{"formula": "Mn5Co", "sg": "Cmmm", "xc": "DFT (r2SCAN)", "first-neighbor distance r(Mn–Co) [Å]": 2.58, "distance between nearest manganese atoms [Å]": 2.58}
{"formula": "C11H13NO3", "sg": "P-1", "xc": "r2SCAN+rVV10", "first-neighbor distance r(H–N) [Å]": 1.02, "first-neighbor distance r(C–H) [Å]": 1.08, "first-neighbor distance r(C–O) [Å]": 1.22, "distance between nearest carbon atoms [Å]": 1.38}